First-principles data

MACE-MPA-0 (machine-learned potential) gives HgP2 (P63/mmc) (remark: doubtful: it relaxed to a cell whose proportions differ from the given one's by over 8%; without LO-TO splitting) a highest Γ-point phonon frequency of 389 cm⁻¹.

DFT (LDA) gives Co1 Mg2 Sn1 (P6$_3$/mmc) a mean density of states in a window of roughly ±0.2 eV centred on E$_F$ of 0.562 states/eV per atom.

DFT-PBEsol predicts that NaCuHgSiSSe3 (P1) (remark: without LO-TO splitting) has a highest Γ-point phonon frequency of 476 cm⁻¹.

PET-OMat-S (machine-learned potential) predicts that Cd2 Mg1 Se2 Te1 (Imm2) (remark: without LO-TO splitting) has a highest Γ-point phonon frequency of 264 cm⁻¹.

DFT-r2SCAN gives N3 W1 Zr2 (C2/m) a lattice parameter a of 5.501 angstrom, a unit-cell parameter b of 9.584 angstrom, a unit-cell edge length c of 3.154 angstrom, a theoretical density of 9.957 g cm⁻³, an average nearest-neighbour interatomic distance of 2.222 angstrom and a mean interatomic distance between tungsten and its 6 nearest neighbouring atoms of 2.247 angstrom.

MACE-MPA-0 (machine-learned potential) predicts that Ag1 In1 Mg1 Sn1 (Cm) (remark: without LO-TO splitting) has a highest Γ-point phonon frequency of 176 cm⁻¹.

DFT (LDA) gives Bi1 K1 Sr1 (F$\bar{4}$3m) an electron effective mass m* of 0.15 m₀.

r2SCAN-L predicts that Ga1 N6 Sc4 Y1 (P$\bar{3}$m1) has a calculated E$_{gap}$ of 0.5 eV.

DFT (LDA) predicts that K1 Se2 Y1 (P$\bar{3}$m1) has a ΔE$_f$ of -1.8 eV per atom.

DFT-PBEsol gives Sn2 Ti1 Zr5 (I4/mmm) a ΔE$_f$ of -0.4 eV per atom.

DFT-PBEsol gives Mg3Se2Te (Imm2) a static k value of 8.

DFT-PBEsol gives Ga1 In3 S4 Te2 (P1) a polycrystalline transverse sound velocity of 1.568 km s⁻¹ and an elastic-constant Debye temperature T$_D$ of 169.7 K.

PET-OMAD-S (machine-learned potential) predicts that Cl1 N2 Sr2 (C2/c) has a lowest zone-center optical phonon frequency (negative if imaginary) of 86.91 cm⁻¹.

When ZnSiO3 (phase not stated) is measured, the formation enthalpy is -1260 kJ/mol (298 K). r2SCAN+D3(BJ) gives zinc metasilicate (Ibam) (remark: doubtful: it includes the strain energy of another functional's geometry) a ΔE$_f$ of -2.4 eV per atom.

DFT-PBEsol gives Al1 Ta1 (P6$_3$/mmc) a mean density of states in a window of roughly ±0.2 eV centred on E$_F$ of 0.498 states/eV per atom, a mean magnitude of the group velocity on the Fermi surface of 5.776 10⁵ m/s, a modulus of rigidity (Hill average) of 98.55 GPa, a VRH Young's modulus of 246.6 GPa, a stiffness matrix element C11 of 287.6 GPa and a stiffness matrix element C12 of 127.3 GPa.

DFT-r2SCAN gives Al1 Cu6 Ge1 (P$\bar{6}$m2) a mean density of states in a window of roughly ±0.2 eV centred on E$_F$ of 0.308 states/eV per atom.

rSCAN predicts that C15 TiCo$_2$ (Fd$\bar{3}$m) (under biaxial strain of +1% in the (110) plane) has a calculated E$_{gap}$ of 0.0 eV.

DFT-HSE06 gives Ca4 Cl1 I1 N2 (P$\bar{6}$m2) (-2% axial strain in the [11$\bar{2}$0] direction) a lowest zone-center optical phonon frequency (negative if imaginary) of 59.96 cm⁻¹.

DFT-HSE06 predicts that tungsten(IV) oxide (Fm$\bar{3}$m) (remark: without LO-TO splitting) has a highest Γ-point phonon frequency of 519 cm⁻¹.

DFT-PBEsol gives Ni6Ga4AlSi (I4/mmm) (remark: without LO-TO splitting) a highest Γ-point phonon frequency of 357 cm⁻¹.

DFT-HSE06 gives Cs2 Hg1 Se4 Si1 (I$\bar{4}$) (cell parameters taken from Cs$_2$HgGeSe$_4$) a calculated lowest direct bandgap of 2.331 eV.

PBEsol+U predicts that Co1 Cr1 La2 O6 (R$\bar{3}$) has a hole effective mass (harmonic mean over directions) of 2.622 m₀ and a maximum site-projected spin moment of 3.069 Bohr magnetons.

PBEsol+D3(BJ) gives Li12Bi3Sb (Pm-3m) (remark: doubtful: it includes the strain energy of another functional's geometry) a ΔE$_f$ of -0.6 eV per atom.

optB88-vdW predicts that Al3 C1 Hf6 N2 (C2/m) (remark: doubtful: it includes the strain energy of another functional's geometry) has a ΔE$_f$ of -1.0 eV per atom.